Calculated properties

Compound	Symmetry	Method	Bulk modulus [GPa]
Al4As2NP	Cm, #8	DFT-PBEsol	86
MoTaAs3	C2/m	PET-MAD-S 1.6 (machine-learned potential)	108
Cu2InO4Sc	P-3m1, #164	DFT-PBEsol	141
AuPt	P-6m2, #187	MACE-MPA-0 (machine-learned potential)	186